## Sn3CuBa (space group No. 107)
PET-OMat-S (machine-learned potential) results
lowest q = 0 optical phonon frequency ν_opt (minus sign if imaginary): 60.66 1/cm

## Ta2BaO6 (space group No. 123), lattice fixed to that of SrTa2O6
DFT-r2SCAN results
lowest q = 0 optical phonon frequency ν_opt (minus sign if imaginary): 68.24 1/cm

## K2RbFrOBr2 (space group No. 107)
PET-MAD-S 1.6 (machine-learned potential) results
lowest q = 0 optical phonon frequency ν_opt (minus sign if imaginary): 35.65 1/cm

## Al3PBiSb (space group P3m1)
DFT-HSE06 results
lowest q = 0 optical phonon frequency ν_opt (minus sign if imaginary): 30.30 1/cm